{"formula": "vacant O site near the boundary between non-crystalline Al2O3 and non-crystalline InGaZnO4", "case": "1.4 Å into the amorphous Al2O3 from interface 2, at a site bonded to 3 Al", "xc": "TASK", "remark": "one site in one model; a nearby site is lower; a lower state of another sort isn't counted; not converged with the cell's size; a lower structure may be missing; the same calculation in HSE06 missed its lab check", "U_eff = E(q+1) + E(q−1) − 2E(q) at q = +1 [eV]": -2.13}
{"formula": "O_i in low-density a-InGaZnO4 (ρ = 4.75 g/cm³)", "case": "at a site where it rests at charge 0 as a peroxide ion, with O bonded to Ga at 1.94 Å, Zn at 2.21 Å, and O bonded to Ga at 2.05 Å, In at 2.21 Å", "xc": "HISS", "remark": "a learned potential made the glass; not checked against measurements, and a related check on crystals missed; a single hole may be bound too weakly; one site in one model; includes a lasting rearrangement of the glass", "effective electron–electron correlation energy U [eV]": 0.02}
{"formula": "nitrogen substituting for oxygen in amorphous indium gallium zinc oxide (In:Ga:Zn = 2:1:3)", "case": "at an O site originally bonded to In at 2.19 Å, In at 2.22 Å, In at 2.23 Å, In at 2.25 Å", "xc": "HISS", "remark": "a learned potential made the glass; not checked against measurements, and a related check on crystals missed; a single hole may be bound too weakly; one site in one model; includes a lasting rearrangement of the glass", "effective electron–electron correlation energy U [eV]": 0.20}
{"formula": "self-trapped holes (a peroxide at charge +2) in amorphous In-Zn oxide (In:Zn = 1:5)", "case": "on atoms within a few Å of an O site at the top of the valence band, originally bonded to Zn at 1.88 Å, Zn at 2.01 Å, Zn at 2.06 Å, Zn at 2.09 Å", "xc": "DD-PBE0", "remark": "a learned potential made the glass; not checked against measurements, and a related check on crystals missed; a single hole may be bound too weakly; one site in one model", "effective electron–electron correlation energy U [eV]": -0.76}
{"formula": "interstitial oxygen in amorphous indium gallium zinc oxide (In:Ga:Zn = 4:2:3)", "case": "at a site where it rests at charge 0 as a peroxide ion, with O bonded to In at 2.12 Å, In at 2.20 Å, In at 2.55 Å, and O bonded to Zn at 1.94 Å, In at 2.18 Å, Ga at 2.23 Å", "xc": "HSE06 (relaxed in HSE06)", "remark": "a learned potential made the glass; not checked against measurements, and a related check on crystals missed; one site in one model; includes a lasting rearrangement of the glass", "effective electron–electron correlation energy U [eV]": -0.88}
{"formula": "near-interfacial V_O in model 2 of an amorphous SiO2/InGaZnO4 bilayer, both layers amorphous", "case": "5.5 Å into the amorphous InGaZnO4 from interface 2, at a site bonded to 3 Ga + 1 In", "xc": "HISS", "remark": "one site in one model; not converged with the cell's size; a lower structure may be missing; the same calculation in HSE06 missed its lab check", "U_eff = E(q+1) + E(q−1) − 2E(q) at q = +1 [eV]": -0.88}
{"formula": "an O vacancy near the interface of orthorhombic Hf0.5Zr0.5O2(100) on amorphous SiO2", "case": "4.6 Å into the amorphous SiO2 from interface 2, at a site bonded to 2 Si", "xc": "r2SCAN meta-GGA", "remark": "one site in one model; not converged with the cell's size; the same calculation in HSE06 missed its lab check", "U_eff = E(q+1) + E(q−1) − 2E(q) at q = +1 [eV]": -2.66}
{"formula": "interstitial C near the interface of SiO2 on 4H-SiC(11-20)", "case": "0.9 Å into the 4H-SiC from interface 1, bonded to 1 C + 2 Si at charge +2, bonded to 1 C + 3 Si at charge -2", "xc": "HISS", "remark": "one site in one model; a lower state of another sort isn't counted; the defect moves or rebonds away from this site; the same calculation in HSE06 missed its lab check", "U_eff = E(q+1) + E(q−1) − 2E(q) at q = +1 [eV]": 0.94, "U_eff = E(q+1) + E(q−1) − 2E(q) at q = 0 [eV]": 3.32}